Computed values

α-cristobalite SiO2(101) with 4.9 single silanols per nm², band of the C-C stretch of CH bonded to two C and Ru (mixed with the bend of CH bonded to two C and Ru; scissor of CH2 bonded to C and Ru; one mode per cell) at the reacting site after the step O-H* + Ru(EtCp)(dmpd) → O-Ru(dmpd)* + EtCpH (dmpd = 2,4-dimethylpentadienyl), 1.6 nm² cell; r2SCAN+rVV10 (remark: such values missed their lab check in r2SCAN+rVV10; the product may have lower forms); harmonic wavenumber: 1508 cm-1
AlI3* → AlI2* + I* reaction on dmap-precovered (2.4 dmap/nm²) NiAl(110) with Al/Ni termination, 1.64 nm² cell, dmap: 1-dimethylamino-2-propoxide; r2SCAN+rVV10//rev-vdW-DF2 (remark: the same calculation in rev-vdW-DF2 missed its lab check on clean surfaces' barriers; the layer has a lower arrangement that the search missed; the saddle has no imaginary mode on a rigid slab; any barrier to entering the layer is left out); energy of the transition state relative to the gas-phase reactant: -1.39 eV
HfZrO4 (hafnium zirconate) (Pc), H interstitial defect complexed with C replacing O (H_i–C_O), on the O sublattice with 2 Hf and 1 Zr neighbours, average bond length 2.11 Å, total magnetization 1 μB for q = 0 and 0 μB for q = -1, in a metastable structure at q = -1; DD-r2SCAN (remark: one charge is never the lowest (negative U); such values missed their lab check); relaxation energy (charge 0, from the geometry of charge -1): 1.14 eV; Huang Rhys factor (charge 0, from the geometry of charge -1): 28; effective phonon energy (charge 0, along the 0/-1 configuration coordinate): 34 meV; relaxation energy (charge -1, from the geometry of charge 0): 1.17 eV; Huang Rhys factor (charge -1, from the geometry of charge 0): 30; effective phonon energy (charge -1, along the 0/-1 configuration coordinate): 34 meV
decomposition of *HCOOH to *HCO and *OH on CO-modified Mo(321) (CO coverage 9.0 nm⁻²), periodic surface cell of 1.11 square nanometres; rev-vdW-DF2 (remark: this method missed its lab check on clean surfaces' barriers; the layer has a lower arrangement that the search missed; the barrier may be too high, as the path starts above the reactants' lowest state; the layer rearranges into a higher form than its reference, and a lower one may exist; the search may have missed a lower arrangement of the layer); energy of the transition state less that on the clean surface, both relative to the gas: 0.66 eV
perovskite SrZrO3 with 1 Bi and 1 Na both substituting for Sr per 8 formula units, lowest-energy config. found, stress = 0, SG Pm, pseudocubic a ≤ b ≤ c, single domain, 0 K, const. strain; DFT (LDA) (remark: the same calculation in r2SCAN+rVV10 missed its lab check; a very soft mode makes the permittivity uncertain along one axis; functionals give different space groups; the cell is polar, so this may be a frozen ferroelectric's response); lowest principal static permittivity: 37.5; middle principal static permittivity: 50.2; highest principal static permittivity: 61.3
amorphous In-Zn oxide (In:Zn = 2:1), In atom (bonded to 6 O; to 5 O without the defect; 3.24 Å from the defect) at interstitial H (charge -1; as a hydroxyl; nearest metals Zn at 2.4 Å, In at 2.6 Å, In at 2.7 Å, Zn at 2.8 Å and In at 2.9 Å); LAK on r2SCAN geometries (remark: such values missed their lab check, which had only other elements; a learned potential made the glass; it may ionize in a larger cell; metals trap two of the electrons, and in HSE06 such forms are almost never as stable as charge +1; includes a lasting rearrangement of the glass); quadrupole coupling C_Q of ¹¹⁵In: 281 MHz
Sn_5 supported on the 0.5 ML (2×1) phase of O chemisorbed in the threefold hollows of W(110), lowest-energy geometry found, no chemical reaction with the support; DFT-PBEsol (remark: the same calculation in r2SCAN+rVV10 missed its lab check; the flat form isn't level); binding energy per atom against isolated adatoms (positive if bound): -0.05 eV; energy to split into adsorbed clusters of 3 and 2 atoms: -0.33 eV
hexagonal gallium mononitride, Zn replacing Ga complexed with B replacing Ga (ZnGa–BGa), charge 0, spin 1/2, about C1 symmetry, nucleus: Ga with 4 N at 1.92 to 1.94 Å, 1.94 Å from the atom with the most spin; DFT-HSE06; quadrupole coupling eQVzz/h of ⁶⁹Ga: 12.5 MHz; field-gradient asymmetry η: 0.19; net spin on the atom (in its Voronoi cell): -0.003 electrons; net s spin on the atom (in its PAW sphere): -0.005 electrons; net p spin on the atom (in its PAW sphere): -0.010 electrons; net d spin on the atom (in its PAW sphere): 0.010 electrons
surface reaction CHCCHCHCHC_ads → CCHCHCHC_ads + CH_ads over Pt(111); optB88-vdW//rev-vdW-DF2 (remark: the same calculation in rev-vdW-DF2 missed its lab check); activation barrier from the adsorbed reactant: 1.19 eV
reaction [La(C6H5O7)(H2O)6](aq) ⇌ [La(C6H5O7)(OH)(H2O)5]⁻(aq) + H⁺(aq), ligand, in any protonation state: citrate; PBE0-D3(BJ)/SMD//B3LYP-D4 with 12 explicit outer waters (remark: the same calculation in ωB97M-V/SMD missed its lab check; the method's mean absolute error on like measurements is 2.2 log units); pKa at 25 °C: 10.5
reaction Ru(CH3NC(CH3)NCH2)(Me-amd)(CO)2* → Ru(Me-amd)(CO)2* + CH3NC(CH3)NCH2* on Al/Ru-terminated RuAl(110), Me-amd: N,N'-dimethylacetamidinate; optB88-vdW//rev-vdW-DF2 (remark: the same calculation in rev-vdW-DF2 missed its lab check; the barrier may be far too high, as the path may not begin at the reactant's lowest pose); activation barrier from the adsorbed reactant: 0.81 eV
the reaction MoI4(g) + 8 SiH3Cl(g) → MoSi2(s) + 4 SiCl2(g) + 2 SiI2(g) + 12 H2(g); optB88-vdW//rev-vdW-DF2 (remark: this method missed its lab check, putting depositions too far uphill); electronic reaction energy: 4.93 eV; reaction free energy with each gas at 1 bar (200 °C): -0.84 eV; reaction free energy with each gas at 1 bar (300 °C): -1.90 eV; reaction free energy with each gas at 1 bar (400 °C): -2.98 eV